{"compound": "YPtSbO6", "space_group": "#149", "method": "r2SCAN, Reuss's bound at 300 K", "Reuss bulk modulus at 300 K by r2SCAN [GPa]": 152.9}
{"compound": "Rb2Li2Mg3H3F7", "space_group": "#71", "method": "hybrid DFT (HSE06)", "calculated least direct gap [eV]": 7.33, "calculated band gap with spin-orbit coupling [eV]": 7.33}
{"compound": "Ca3MgB8O16", "space_group": "#4", "method": "DFT (r2SCAN)", "shear modulus [GPa]": 105, "Young's modulus [GPa]": 262}
{"compound": "K2Na2ScIn3O8", "space_group": "#166", "system": "wavelength: 248, thickness: 2000, diameter: 50, bias: 3, gap: HSE06, bands: semilocal", "method": "HSE06, with r2SCAN's spin-orbit correction", "calculated band gap in the photodiode [eV]": 3.99}
{"compound": "InGa5N6", "space_group": "Pmc21", "method": "hybrid DFT (HSE06)", "calculated band gap [eV]": 2.61}
{"compound": "ZnBe2Te3", "space_group": "P63mc", "method": "DFT (r2SCAN)", "bulk modulus [GPa]": 55}
{"compound": "Sr4Ta3VO12", "space_group": "#229", "method": "DFT (r2SCAN)", "remark": "the magnetic order is undecided", "largest atomic moment [μB]": 1.78, "magnetisation [T]": 0.09, "size of the spin polarisation at Fermi level [%]": 100, "lead of parallel spins over the best other order [meV per magnetic atom]": 1}
{"compound": "NaMgCdAlTe4", "space_group": "I-4", "method": "hybrid DFT (HSE06)", "calculated least direct gap [eV]": 2.50, "density [g/cm³]": 4.19, "energy above competing phases [meV/atom]": 15}
{"compound": "cubic boron arsenide", "space_group": "#216", "method": "hybrid DFT (HSE06)", "calculated least direct gap [eV]": 4.11, "calculated band gap with spin-orbit coupling [eV]": 1.76, "lab value": "smallest direct gap 4.12 eV (298 K, ellipsometry), band gap 1.82 eV (zincblende)"}
{"compound": "RbK3Hg4Sb4Te10Se2", "space_group": "#6", "method": "DFT (r2SCAN)", "formation energy [eV/atom]": -0.50}
{"compound": "Ti2Ge", "space_group": "I4/mmm", "method": "r2SCAN with the coupling to phonons", "Sommerfeld coefficient γ in r2SCAN [mJ/(mol K²)]": 14.84}
{"compound": "ScAl3N4", "space_group": "P3m1", "system": "temperature: 300, grain: 20", "method": "hybrid DFT (HSE06)", "lattice thermal conductivity in its best direction at 300 K by the Boltzmann equation in HSE06 [W/(m K)]": 96.15, "mean lattice thermal conductivity with one isotope of each element at 300 K by the Boltzmann equation in HSE06 [W/(m K)]": 79.46, "share of the heat-carrying phonons' scattering that is by four-phonon collisions at 300 K by the Boltzmann equation in HSE06 [%]": 3.0, "free path beyond which half of the heat is carried at 300 K by the Boltzmann equation in HSE06 [nm]": 67.1, "lattice thermal conductivity along a at 300 K by the Boltzmann equation in HSE06 [W/(m K)]": 96.15, "lattice thermal conductivity along b at 300 K by the Boltzmann equation in HSE06 [W/(m K)]": 96.15}
{"compound": "MgFeTi4O10", "space_group": "#38", "method": "r2SCAN+U, Reuss's bound at 300 K", "Reuss bulk modulus at 300 K by r2SCAN+U [GPa]": 173.4}
{"compound": "Sm5Bi6", "space_group": "#129", "system": "spin-unpolarized", "method": "r2SCAN+rVV10", "density [g/cm³]": 9.39, "states at Fermi level [per eV per atom]": 0.324}
{"compound": "LuHf3C4", "space_group": "#65", "method": "DFT (r2SCAN)", "formation energy [eV/atom]": -0.89}
{"compound": "SrFe2O4", "space_group": "#4", "method": "r2SCAN+U", "shear modulus [GPa]": 31, "Young's modulus [GPa]": 80}